Simulation summary

According to DD-r2SCANH, Cs3BO3 (cesium orthoborate) (P63/m, No. 176) has a theoretical band gap Eg of 4.08 eV. At the rev-vdW-DF2 level, Zr2S3Se (P3m1, No. 156) (using the Mo2S3Se cell parameters) shows a theoretical band gap Eg of 0.00 eV. At the HSE06 hybrid DFT level, Zn2Ca7SrBa2 (I4mm, No. 107) shows a theoretical band gap Eg of 0.00 eV. At the HSE06 hybrid DFT level, HgZn3S2Se2 (C2, No. 5) shows a theoretical band gap Eg of 1.94 eV. At the PBEsol+DMFT level, InPdPtY (F-43m, No. 216) shows a theoretical band gap Eg of 0.00 eV. At the TASK level, PbCd3Te4 (Pmm2, No. 25) shows a theoretical band gap Eg of 1.90 eV. At the HSE06 hybrid DFT level, TiCu2Sb (P4/mmm) shows a theoretical band gap Eg of 0.00 eV. According to r2SCAN meta-GGA, chalcopyrite CuBSe2 has a theoretical band gap Eg of 1.70 eV. According to HISS, Ba2TeH2 (P-3m1, No. 164) (under an applied pressure of 8 GPa) has a theoretical band gap Eg of 2.26 eV. According to sX-LDA, Rb2KInBr4 (P2/m) (-1% uniaxial strain along [001]) has a theoretical band gap Eg of 3.40 eV. According to WC, Sc3SiTe2 (C2/m) has a theoretical band gap Eg of 0.00 eV. At the B1WC level, ClF (chlorine monofluoride) (P21/c, No. 14) shows a theoretical band gap Eg of 3.67 eV. According to HSEsol+SOC, PdBaO3 (P63mc, No. 186) has a theoretical band gap Eg of 3.27 eV. At the DFT-LDA level, C15 Al2Ca (Fd-3m, No. 227) shows a theoretical band gap Eg of 0.00 eV. According to HSE06 hybrid DFT, TiSiC2 (P3m1, No. 156) (under an applied pressure of 6 GPa) has a theoretical band gap Eg of 1.71 eV. According to r2SCAN+D3(BJ)-ATM, SnCu2Br6 (R-3, No. 148) has a theoretical band gap Eg of 0.44 eV. According to mBEEF, RhNiMo2 (Pmm2, No. 25) has a theoretical band gap Eg of 0.00 eV. According to DFT-LDA, Ba3STe2 (I4/mmm, No. 139) has a theoretical band gap Eg of 1.59 eV. According to HSE06 hybrid DFT, Pb5S2Se2Te (R3m, No. 160) has a theoretical band gap Eg of 0.73 eV. At the TM level, orthorhombic silicon(IV) sulfide (shear strain of +3.6% between the [100] and [010] directions) shows a theoretical band gap Eg of 2.87 eV. At the LC-ωPBE level, BiAgCaBa (F-43m, No. 216) shows a theoretical band gap Eg of 2.83 eV. At the rMS-RPBEl level, D03 GaFe3 (under an applied pressure of 4 GPa) shows a theoretical band gap Eg of 0.00 eV. According to SOGGA11, NbTa2Sb (P42/mmc, No. 131) has a theoretical band gap Eg of 0.00 eV. At the rVV10 level, TiP2O6F2 (P-3m1, No. 164) (under biaxial strain of +0.75% in the (0001) plane) shows a theoretical band gap Eg of 2.23 eV.